First-principles data

crystal; symmetry; case; functional; result
InY₈Zn₂; C2/m; -; r2SCAN+rVV10; density of states N(E) averaged over approximately E_F ± 0.4 eV 0.845 states/eV per atom
β-MoNi₄; -; -; MACE-MPA-0 (machine-learned potential); "C44 125.2 GPa; Poisson's ratio (Voigt–Reuss–Hill average) 0.319; longitudinal sound velocity v_l (polycrystalline) 6.057 km s⁻¹; polycrystalline transverse sound velocity 3.122 km s⁻¹; θ_D^el 457.6 K"
Ba₃Co₄Rh₄Sn₈Sr; I4mm; -; PET-OMat-S (machine-learned potential); mean atomic volume 22.6 Å³ per atom
AlCaPt; P4/nmm; (100)-oriented surface, 4.2 Å thick; DFT (r2SCAN); surface formation energy 1.01 J m⁻²
laitakarite (Bi₄Se₃); -; P-on-Bi substitution (3-fold site), 1 out of 16; rVV10; energy of substitution 0.31 eV
NaRbS; P4/nmm; (100)-oriented surface, 11.6 Å thick; WC; electron affinity χ 1.77 eV
Pd₇Si₂Sr₃; C2/m; -; DFT (PBEsol); "a-axis lattice constant 9.802 Å; b-axis lattice constant 5.659 Å; lattice constant c 8.740 Å"
Al₄GaPSb₄; Imm2; (100)-oriented surface, 8.5 Å thick; HISS; computed minimum direct energy gap 1.737 eV